Computed values

rSCAN run on ThCr2Si2-type BaCu2S2, (100)-oriented surface, 3.9 Å thick layer finished: ionisation energy = 2.22 eV
DFT-LDA run on GeSc2SeTe3 (Imm2), (010)-oriented surface, 5.8 Å thick layer finished: ionisation energy = 4.91 eV
HSE06@PBE run on ordered Cd0.5Zn0.5Te (R3m), (11-20)-oriented surface, 4.4 Å thick layer finished: ionisation energy = 5.84 eV
r2SCAN meta-GGA run on RbF, (001)-oriented slab, thickness ≈ 11 Å, K substituted for the outermost Rb finished: ionisation energy = 6.46 eV
PBE+D3(BJ) run on BiSbTe3, neutral Bi-on-Sb antisite (Bi(Sb)) in a sheet, calculated in a cell of 20 atoms finished: ionisation energy = 5.22 eV
HSE06 hybrid DFT run on PbZnSeTe (R3m), sheet, 4 layers (remark: doubtful) finished: ionisation energy = 5.12 eV
PBE+D3(BJ) run on Ga2TeSe (R3m), sheet, 1 layer (remark: doubtful) finished: ionisation energy = 5.08 eV
DFT (PBEsol) run on AgInSSe (R3m), (11-20)-oriented surface, 3.8 Å thick layer finished: ionisation energy = 6.11 eV
PBE+D3(BJ) run on zinc-blende CdSe, (110)-oriented surface, 13.1 Å thick layer finished: ionisation energy = 5.70 eV; vs experiment: CdSe (phase not stated): ionisation energy 6.62 eV (single crystal, (110) face, 1x1 surface)
HSEsol run on ordered SnSe0.5S1.5 (P-3m1), two-dimensional crystal, thickness of 3 layers finished: ionisation energy = 7.00 eV
vdW-DF-C09 run on HfNCl (R-3m), two-dimensional crystal, thickness of 2 layers finished: ionisation energy = 6.67 eV
PBE+rVV10L run on Al4Te2SeS, sheet (remark: doubtful) finished: ionisation energy = 4.98 eV
vdW-DF-C09 run on ordered W0.5Mo0.5Se2 (Cm), two-dimensional crystal, layer count 1 finished: ionisation energy = 5.42 eV
PW91 run on InAlSe3 (R3c), (11-20)-oriented surface, 13.3 Å thick layer finished: ionisation energy = 5.89 eV
r2SCAN meta-GGA run on anatase TiO2 (I4_1/amd), (110)-oriented surface, 6.7 Å thick layer finished: ionisation energy = 6.84 eV; vs experiment: TiO2 (anatase, I41/amd): ionisation energy 7.3 eV (valence band maximum relative to vacuum)
DFT (PBE) run on c-BN, (110)-oriented surface, 9.0 Å thick layer finished: ionisation energy = 6.66 eV